Simulation summary

| formula | symmetry | case | theory | remark | result |
|---|---|---|---|---|---|
| α-cristobalite SiO2(101) with 4.9 single silanols per nm² | - | band of the Hf-O stretch of OH bonded to Hf (one mode per cell) at the reacting site after the step O-HfCl3* + H2O → O-HfCl2(OH)* + HCl (earlier: HfCl4 binds at O-H and loses Cl as HCl), 1.6 nm² cell | r2SCAN+rVV10 | such values missed their lab check in r2SCAN+rVV10; the product may have lower forms; less sure, as it couples to atoms that were held | harmonic vibrational wavenumber ν̃ 582 1/cm; harmonic frequency of the deuterated isotopologue (D replacing H) 556 1/cm |
| 4H-CSi | P6₃mc | substitutional Sc on the Si site paired with the H interstitial (Sc_Si–Hᵢ), 4H polytype, charge -2, Cs symmetry, local vibrational mode: the 3rd highest of 3 | PBEsol at r2SCAN's lattice | - | harmonic vibrational frequency (96-site supercell, single k-point) 1249 1/cm |
| Si(001)-2×1 with adsorbed H on all spectator sites | - | band of the antisymmetric Si-H stretch of SiH2 bonded to Cl and Si (one mode per cell) at the reacting site after the step SiH2Cl2(g) → SiH2Cl* + Cl* (at the two atoms of one dimer (bare Si and bare Si)), 2.4 nm² cell | r2SCAN+rVV10 | the product may have lower forms | harmonic vibrational wavenumber ν̃ 2216 1/cm; anharmonic wavenumber ν̃_anh (Morse approximation) 2137 1/cm; harmonic frequency of the deuterated isotopologue (D replacing H) 1602 1/cm |
| hydroxylated monoclinic HfO₂(1̄11) with terminal and bridging OH densities of 2.3 and 2.3 nm⁻² respectively | - | band of the Hf-O stretch of OH bonded to Hf (one mode per cell) at the reacting site before the step O-H* + WF6 → O-WF5* + HF, 1.3 nm² cell | PBEsol | such values missed their lab check in r2SCAN+rVV10; less sure, as it couples to atoms that were held | harmonic vibrational wavenumber ν̃ 513 1/cm |
| alpha-Al₂O₃ | R3̄c | H interstitial paired with the H interstitial (Hᵢ–Hᵢ), charge +2, C1 symmetry, local vibrational mode: the 4th highest of 6, a bend or wag of H across its bond to O | r²SCAN | - | ω_harm 1247 1/cm; ω_harm (H → D at both defect H sites) 923 1/cm; harmonic wavenumber after ¹⁶O → ¹⁸O isotopic substitution of one oxygen atom 0.99 Å from the defect's hydrogen 1245 1/cm |
| β-Si₃N₄(0001) with 6.0 NH₂/nm² and 6.0 NH/nm² | - | band of the rock of CH3 bonded to Si (the 3rd highest in wavenumber of 3 such; 2 modes per cell) at the reacting site after the step N-H* + SiMe3Cl → N-SiMe2Cl* + CH4, 1.5 nm² cell | rev-vdW-DF2 | such values missed their lab check in r2SCAN+rVV10; the product may have lower forms | intensity-weighted average harmonic wavenumber 690 1/cm |
| wurtzite AlN | - | C interstitial (Cᵢ), charge -2, Cs symmetry, local vibrational mode: the highest of 2 | PBEsol at r2SCAN's lattice | - | ω_harm 1142 1/cm |
| bare Ru(0001) | - | band of the symmetric Ru-F stretch of F bonded to three Ru (one mode per cell) at the reacting site before the step F* + BF2* → BF3 (earlier: BF3 dissociates at its bond to F), 1.0 nm² cell | r2SCAN+rVV10 | such values missed their lab check in r2SCAN+rVV10 | harmonic vibrational wavenumber ν̃ 380 1/cm |
| clean Si0.5Ge0.5(001)-2×1 | - | band of the bend of SiH bonded to Ge and two Si (2 modes per cell) at the reacting site after the step AsH3(g) → AsH2* + H* (at the two atoms of one dimer (bare Si and bare Si)), 2.5 nm² cell | rev-vdW-DF2 | the product may have lower forms | intensity-weighted average harmonic wavenumber 588 1/cm |
| zinc-blende GaAs | F-43m | interstitial O, charge 0, C1 symmetry, local vibrational mode: the highest of 2, an asymmetric As-O-Ga stretch | RPBE at r2SCAN's lattice | - | harmonic vibrational frequency (64-site supercell, single k-point) 768 1/cm |
| clean GaN(10-10) | - | band of the bend of NH bonded to three Ga (2 modes per cell) at the reacting site after the step H2O(g) → OH* + H* (at two bonded surface atoms (bare Ga and bare N)), 1.3 nm² cell | PBEsol | the product may have lower forms | intensity-weighted average harmonic wavenumber 919 1/cm |
| HfZrO4 | Pc | Sc on Hf's site next to interstitial H, polar orthorhombic phase, Hf and Zr in alternate (001) planes, charge -2, C1 symmetry, local vibrational mode: the highest of 3 | HSE06 at r2SCAN's lattice | - | ω_harm 1542 1/cm |
| fluorinated hexagonal La2O3(0001), with 15.0 F per nm² | - | band of the skeletal bend at La bonded to five F and three O (mixed with the antisymmetric La-F stretch of F bonded to three La; skeletal bend at La bonded to six F and two O; the lower in wavenumber of 2 such; one mode per cell), 1.2 nm² cell | r2SCAN+rVV10 | such values missed their lab check in r2SCAN+rVV10; one of several forms of this termination | harmonic vibrational wavenumber ν̃ 443 1/cm |